With r²SCAN+rVV10, we obtain for KSO$_2$Br (Pmmn, #59) a formation enthalpy of -1.5 eV/atom.

With r²SCAN, we obtain for Ti$_8$PdSi$_2$Bi$_4$ (I$\bar{4}$2m, #121) a formation enthalpy of -0.5 eV/atom.

With r²SCAN, we obtain for TlCrIrO$_6$ (P312, #149) a formation enthalpy of -1.2 eV/atom.

Calculations on Ba$_7$Cu$_3$ (P6$_3$mc, #186) with r²SCAN yield a formation enthalpy of 0.1 eV/atom.

Calculations on Rb2K5O2I3 (I4/mmm) with r²SCAN+rVV10 yield a formation enthalpy of -1.5 eV/atom.

With r²SCAN, we obtain for Rb$_4$TlY$_3$O$_8$ (R$\bar{3}$m, #166) a formation enthalpy of -2.5 eV/atom.

Calculations on ZnFe$_2$F$_6$ (P4$_2$/mnm, #136) with r²SCAN+U yield a formation enthalpy of -2.6 eV/atom.

Calculations on Y$_4$AlSb (F$\bar{4}$3m, #216) with r²SCAN yield a formation enthalpy of -0.6 eV/atom.

With r²SCAN+U, we obtain for Cs$_2$AgNpI$_6$ (P$\bar{3}$m1, #164) a formation enthalpy of -1.4 eV/atom.

With r²SCAN, we obtain for YScAu2Ge2 (P3m1) a formation enthalpy of -0.8 eV/atom.

Calculations on AsS$_5$F (P1, #1) with r²SCAN+rVV10 yield a formation enthalpy of -0.4 eV/atom.

Calculations on MgNb$_2$V$_2$O$_8$ (C2, #5) with r²SCAN+U yield a formation enthalpy of -2.7 eV/atom.

With r²SCAN, we obtain for AcCoIO$_6$ (P312, #149) a formation enthalpy of -1.6 eV/atom.

Calculations on RhVSe$_4$ (P$\bar{1}$, #2) with r²SCAN+rVV10 yield a formation enthalpy of -0.6 eV/atom.

Calculations on TiGaAl (I41/amd) with r²SCAN yield a formation enthalpy of -0.5 eV/atom.

Calculations on Cs$_3$ZnSn$_4$ (Pmmn, #59) with r²SCAN yield a formation enthalpy of -0.3 eV/atom.

With r²SCAN, we obtain for Ag$_2$Au$_4$In (I4/mmm, #139) a formation enthalpy of 0.0 eV/atom.

Calculations on La$_2$CoPtO$_6$ (R$\bar{3}$, #148) with r²SCAN+U yield a formation enthalpy of -2.5 eV/atom.

Calculations on Ag$_2$Zn$_2$Sn (P4/mbm, #127) with r²SCAN yield a formation enthalpy of 0.1 eV/atom.

With r²SCAN+U, we obtain for MnScPaO$_6$ (P312, #149) a formation enthalpy of -3.2 eV/atom.

With r²SCAN, we obtain for Sr$_2$Pt$_3$InSn$_4$ (P$\bar{4}$m2, #115) a formation enthalpy of -0.7 eV/atom.

With r²SCAN, we obtain for Sc$_4$In$_2$O (I4/mmm, #139) a formation enthalpy of -1.3 eV/atom.

With r²SCAN, we obtain for Ca$_3$PdPt (P2$_1$/c, #14) a formation enthalpy of -0.7 eV/atom.

With r²SCAN+U, we obtain for ZnMnF$_4$ (Pnc2, #30) a formation enthalpy of -2.8 eV/atom.